amorphous-phase InGaZnO4, Zn atom (bonded to 4 O; to 5 O without the defect; 2.80 Å from the defect) at an O vacancy holding one H (charge +1; as H on metal; the missing O was bonded to 1 In, 1 Ga and 2 Zn; nearest metals Ga at 1.9 Å, In at 2.3 Å, Zn at 2.6 Å, Zn at 3.1 Å and In at 3.6 Å) / DFT (r2SCAN) (remark: such values missed their lab check; a learned potential made the glass; includes a lasting rearrangement of the glass) / C_Q(⁶⁷Zn): 29.4 MHz / quadrupolar asymmetry parameter ηQ: 0.83